Calculations on Te substituting for P (site 1 of 2) in BaGe7P12 (R-3) (1 in 24) with MACE-MPA-0+D3(BJ) (machine-learned potential) yield a substitution energy of 0.66 eV.
Calculations on the (100) surface of Ba2SrAg (Pnma) (8.5 Å film) with DFT-HSE06 yield a work function of 2.22 eV.
With DFT-r2SCAN, we obtain for a tetragonal Ga2Co2Sr(100) slab (P4/nmm) (film thickness 4.2 Å) (remark: doubtful: it includes the strain energy of another functional's geometry) a surface energy of 0.75 J/m².
Calculations on a neutral I monovacancy in orthorhombic TiClI2 (Cmcm) (cell size N_atoms = 32) with rVV10 yield a density of states within about 0.4 eV of the Fermi level of 0.829 states/eV per atom, a spin polarisation near the Fermi level of 17.31 %, a net spin moment of the cell of 1.079 μB and a largest spin moment on one atom of 0.197 μB.
Calculations on the (010) surface of BiAsS3 (Pnma) (3.8 Å film) with HISS yield a theoretical band gap of 3.25 eV.
With DFT-r2SCAN, we obtain for rhombohedral TaAlTiNaO6 (R3) (remark: doubtful) an electron effective mass of 2.31 electron masses.
Calculations on the (001) surface of Co2Cu5 (C2/m) (7.6 Å film) with DFT-PBEsol yield a magnetic moment of 0.51 μB per atom.
With HISS, we obtain for a tetragonal Pt3Sc2Ca(101) slab (P4/mmm) (film thickness 12.4 Å) a work function of 3.47 eV.
Calculations on Ti at the vanadium position in triclinic V2NiS4 (P-1) (substituted fraction x = 1/10) with r²SCAN+SOC (remark: doubtful: it includes the strain energy of another functional's geometry) yield a substitution energy of -1.05 eV.
Calculations on As substituting for Bi in Mg2Au3Bi (P4/mmm) (1 in 4) with DFT-HSE06 (remark: doubtful: it relaxed to a cell whose proportions differ from the given one's by over 8%) yield a substitution energy of 0.61 eV.
Calculations on an orthorhombic NbSrO3(100) slab (Pnma) (film thickness 11.3 Å) with HISS yield a theoretical band gap of 0.00 eV.
Calculations on a tetragonal Sn3Nb4(101) slab (I4/mmm) (film thickness 10.6 Å) with mBEEF yield a density of states within about 0.2 eV of the Fermi level of 0.702 states/eV per atom.